Simulation summary

formula & symmetry & method & magnetic moment per atom [Bohr magnetons per atom] \\
\hline
LaMo2Al4 & I4/mmm & r2SCAN meta-GGA & 0.00 \\